We ran r2SCAN meta-GGA on T2-Ta5B2Si (I4/mcm) and found that its calculated energy gap is 0.00 eV. When CaAl2ZrO6 (P4/mmm) is calculated with DFT (PBEsol), the calculated energy gap is 1.77 eV. When TiTaNbMo3 (Cmm2) (under +2.25% shear between [001] and [010]) is calculated with DFT (PBE), the density of states N(E) averaged over approximately EF ± 0.2 eV is 0.961 states/eV per atom. When SnHfO3 (R-3) (+3% (0001) biaxial strain) is calculated with r2SCAN+rVV10, the electron effective mass m* is 1.01 m₀.